Calculated properties

Within r2SCAN+rVV10, substitutional Ir on the Hf site (IrHf) in CdI2-type HfS2 is found to have a nearest-neighbour Ir–S distance, charge state 0 of 2.41 angstrom, an Ir off-site displacement, q = 0 of 0.02 angstrom, a nearest-neighbour Ir–S distance, charge state -1 of 2.45 angstrom and an Ir off-site displacement, q = -1 of 0.03 angstrom.